Computed values

1. Fe3Pt2Ni in C2/m, at 9 GPa: r2SCAN mean density of states in a window of roughly ±0.2 eV centred on EF 0.525 states/eV per atom, spin polarisation near the Fermi level -52.42 %, maximum atom-resolved spin moment 3.012 μB
2. GdNiSb₂ in P4/nmm: MS0 net magnetic moment μ 1.79 Bohr magnetons per atom
3. In3Al3P5Sb in P3m1: PBEsol mean density of states in a window of roughly ±0.4 eV centred on EF 0.101 states/eV per atom
4. 2H-aluminium phosphide, -0.75% biaxial strain in the (0001) plane: CHGNet 0.3.0 (machine-learned potential) volume 20.8 Å³ per atom
5. Fe₂Ir₂Co₂GaSi in P4̄m2: PBEsol (remark: doubtful) MCA energy (positive for easy-axis anisotropy) -0.010 meV atom⁻¹, MCA energy density (+ easy axis, − easy plane) -0.133 MJ/m³
6. La₂CrCu₃P₄ in P4̄m2: PBEsol volume 16.4 Å³ per atom
7. Ca₃Au₂AgAl₃ in P6̄2m, on the lattice of Ca3Au2AgIn3: r2SCAN mean nearest-neighbor separation 2.947 Å, average distance from the Al site to its 4 nearest neighbors 2.915 Å
8. CrPd₂ in P2₁/m, +1.2% biaxial strain in the (001) plane: PET-OMat-S (machine-learned potential) total energy per atom referenced to zero strain 2.087 meV atom⁻¹, average in-plane stress (tensile positive) 1.749 GPa
9. Mn₂Ru₃Zn in P3̄m1: PET-OMat-S (machine-learned potential) volume 13.3 Å³ per atom
10. CuPtNi₂Al₂ in Amm2: PET-OMat-S (machine-learned potential) lowest optical phonon frequency at Γ (imaginary shown as negative) 110.6 cm⁻¹
11. YFe2O6 in P-31m: WC maximum atom-resolved spin moment 1.830 μB
12. BaRuO₃ (barium ruthenate) in P2₁/m: MACE-MPA-0 (machine-learned potential) GH 43.07 GPa, E_Hill 113.9 GPa, Poisson's ratio (Voigt–Reuss–Hill average) 0.322, longitudinal sound velocity vl (polycrystalline) 5.079 km s⁻¹, polycrystalline shear wave velocity 2.603 km s⁻¹, Debye temperature from elastic constants 352.3 K
13. Ru₃OsTe₄Se₄ in C2/m, +1.5% uniaxial strain along [100]: r2SCAN lattice constant a 10.48 Å, lattice constant b 7.818 Å, cell length c 7.908 Å, ρ 8.620 g cm⁻³, mean nearest-neighbor separation 2.543 Å, shortest Os nearest-neighbour distance 2.504 Å
14. VNiGa in P6₃/mmc: PET-OMat-S (machine-learned potential) GH 72.01 GPa, E_Hill 188.6 GPa, C11 293.1 GPa, C12 129.9 GPa, C13 96.70 GPa, C33 261.2 GPa
15. MnFe₆ in C2/m, +1% uniaxial strain along [010]: PBEsol (remark: not the ground state; doubtful) volume 10.0 Å³ per atom
16. TiRh₄Zn₂Ge in P4/mmm, P4/mmm order with 33% unlike pairs: PBEsol calculated band gap 0.00 eV